gaseous bis(bis(trimethylsilyl)amido)germanium (Ge(hmds)2), Si atom (bonded to N and 3 C; one of 4 alike), isolated, in vacuum by PBEsol ΔSCF on r2SCAN+rVV10 geometries => core-level Si 2p3/2 binding energy (from the vacuum level, calibrated to one measured line) 105.70 eV, core-level Si 2p3/2 binding-energy shift (relative to Si bonded to 4 H in gaseous SiH4) -1.40 eV
F/Si(100)-(2×1) (1 ML, one F per dimer atom), Si atom (bonded to 3 C and N) of intact adsorbed SiMe3(NMe2), surface coverage 0.85 nm⁻² by r2SCAN ΔSCF on r2SCAN+rVV10 geometries (remark: its lab check passed, but had no case like this) => core-level Si 2p3/2 binding energy (from the vacuum level of the adsorbate-free surface, calibrated to one measured line) 107.26 eV, core-level Si 2p3/2 binding-energy shift (relative to the substrate's own line) 1.72 eV, initial-state part of the Si 2p3/2 shift (relative to the substrate's own line) 0.02 eV, final-state (screening) part of the Si 2p3/2 shift (relative to the substrate's own line) 1.70 eV
bare CoSi2(111), ending in a Si-Co-Si trilayer, Si atom (in F3Si; bonded to 3 F, and to Co of the surface) of reacted SiF4 (split into F3Si (on Co) and F (on Si)), coverage 0.91 per nm² by RPBE ΔSCF on r2SCAN+rVV10 geometries (remark: its lab check passed, but had no case like this; other products may be lower) => core-level Si 2p3/2 binding energy (from the Fermi level, calibrated to one measured line) 101.40 eV, core-level Si 2p3/2 binding-energy shift (relative to the substrate's own line) 1.90 eV
β-Si3N4(0001) with 6.0 NH2 and 6.0 NH per nm², surface Si atom (bonded to 4 N; 1.4 Å below the surface's top heavy atom; one of 9 alike) by PBEsol ΔSCF on r2SCAN+rVV10 geometries (remark: its lab check passed, but had no case like this) => core-level Si 2p3/2 binding energy (from the vacuum level, calibrated to one measured line) 104.71 eV, core-level Si 2p3/2 binding-energy shift (relative to the substrate's own line) 0.16 eV